Simulation summary

When a neutral Ca vacancy in RbKCaH4 (space group I4mm) (35-atom cell) is calculated with AM05, the net spin moment of the cell is 2 μB and the largest spin moment on one atom is 0.680 μB.
When hafnium indium nitride (Hf₂InN) (space group P6₃/mmc) is calculated with DFT-PBEsol, the density of states within about 0.4 eV of the Fermi level is 0.343 states/eV per atom.
When neutral interstitial C (Cᵢ) in hafnium zirconium cobalt silicide (HfZrCoSi₂) (space group C2/m) (supercell size: 30 atoms) is calculated with DFT-PBEsol, the density of states within about 0.4 eV of the Fermi level is 0.554 states/eV per atom.
We ran DFT-r2SCAN on the neutral Zn vacancy (VZn) (site 1 of 2) in ordered Hg₀.₅Zn₀.₅Se (space group P1) (supercell size: 32 atoms) and found that its mean outward shift of the defect site's first shell of neighbours is -0.119 Å and its largest shift of a host atom is 0.229 Å.
When a (100)-oriented surface of Ag-Al compound Ag₇Al (space group I4/mmm) (film thickness 4.0 Å) is calculated with r2SCAN+SOC, the work function is 4.35 eV.
We ran DFT-PBEsol on RbBr₂Cl (space group Cm) and found that its lowest optical phonon at the zone centre (negative if imaginary) is 33.33 cm⁻¹.
We ran r2SCAN+rVV10 on Au substituting for Pt (site 1 of 2) in D022 VPt3 (space group I4/mmm) (1 in 24) and found that its substitution energy is 0.48 eV.
When a sheet of IrSF (space group P3m1) (2 layers) is calculated with DFT (LDA) (remark: doubtful), the ionization potential is 4.81 eV.